Calculated properties

| Formula | Space group | Case | Theory | Remark | Result |
|---|---|---|---|---|---|
| hexagonal SrAuAs | P-6m2, No. 187 | - | SCAN | - | DOS near EF (about ±0.2 eV) 0.090 states/eV per atom |
| hexagonal ScCuGe | P-62m, No. 189 | - | WC | - | DOS near EF (about ±0.2 eV) 0.174 states/eV per atom |
| tetragonal W5Fe | P4/mmm, No. 123 | - | MS2 | - | DOS near EF (about ±0.2 eV) 0.497 states/eV per atom; spin polarization around the Fermi energy -1.42 %; maximum site-projected spin moment 1.869 Bohr magnetons |
| Ca4AgZn | P4/mmm | - | MS2 | - | DOS near EF (about ±0.2 eV) 0.910 states/eV per atom |
| tetragonal TaTiC2 | P4/mmm, No. 123 | - | PBEsol | - | DOS near EF (about ±0.2 eV) 0.294 states/eV per atom; average vF 6.891 10⁵ m/s; direction-averaged ωp 6.232 eV; free-carrier plasma energy in the ab plane 6.224 eV; ωp ∥ c 6.250 eV; product of resistivity and electron mean free path, averaged over directions 9.456 10⁻¹⁶ Ω m² |
| rhombohedral ZrTe2 | R-3m, No. 166 | +2.4% uniaxial deformation along [11-20], cell otherwise fixed | r²SCAN+D3(BJ) | - | DOS near EF (about ±0.2 eV) 0.179 states/eV per atom; average vF 3.926 10⁵ m/s; strain energy Es 4.163 meV atom⁻¹; uniaxial normal stress (compression negative) 1.697 GPa |
| orthorhombic NiSbAs | Pmn2_1, No. 31 | - | MS1 | - | DOS near EF (about ±0.2 eV) 0.403 states/eV per atom |
| NbNiGe | P4/nmm | - | LDA | - | DOS near EF (about ±0.2 eV) 0.843 states/eV per atom |
| 3R-NbSe2 | - | under uniaxial strain of -1.5% in the [11-20] direction | HSE06+D3(BJ) | - | DOS near EF (about ±0.2 eV) 0.667 states/eV per atom; average vF 3.374 10⁵ m/s; strain energy Es 2.345 meV atom⁻¹; uniaxial normal stress (compression negative) -2.585 GPa |
| HfTiAl2 | P4/mmm | +1.5% shear strain between [001] and [110] | MS-PBEl | - | DOS near EF (about ±0.2 eV) 0.751 states/eV per atom; average vF 4.390 10⁵ m/s; strain energy Es 1.337 meV atom⁻¹; shear stress τ 1.634 GPa |
| Sc3SbBi2 | P-3m1 | on the lattice of Y3SbBi2 | HSE03+SOC | - | DOS near EF (about ±0.2 eV) 0.161 states/eV per atom |
| CaCu5-type SrPt5 | - | (10-10)-plane biaxial strain: +1.2% | r2SCAN | - | DOS near EF (about ±0.2 eV) 0.585 states/eV per atom; strain energy Es 4.993 meV atom⁻¹; average of the two in-plane principal stresses (tension taken as positive) 3.568 GPa |
| hexagonal MgZnIn | P-62m, No. 189 | same cell size and shape as MgZnAl | r2SCAN | - | DOS near EF (about ±0.2 eV) 0.322 states/eV per atom |
| RuRh2Al3 | P4/mmm | on the lattice of RuCo2Al3 | PBEsol | - | DOS near EF (about ±0.2 eV) 0.239 states/eV per atom; direction-averaged ωp 5.258 eV; free-carrier plasma energy in the ab plane 5.421 eV; ωp ∥ c 4.916 eV; product of resistivity and electron mean free path, averaged over directions 14.21 10⁻¹⁶ Ω m²; bulk resistivity × MFP, basal plane 12.93 10⁻¹⁶ Ω m² |
| trigonal WTiSi3C5 | P3m1, No. 156 | under uniaxial strain of -1.6% in the [11-20] direction | PBEsol+SOC | doubtful: the cells may differ in a second way, such as a distortion that only some of them made, so their differences needn't come from the stated change | DOS near EF (about ±0.2 eV) 0.253 states/eV per atom |
| tetragonal HfAg5 | P4/mmm, No. 123 | (001)-plane biaxial strain: +1% | r²SCAN+SOC | - | DOS near EF (about ±0.2 eV) 0.548 states/eV per atom; average of the two in-plane principal stresses (tension taken as positive) 0.691 GPa |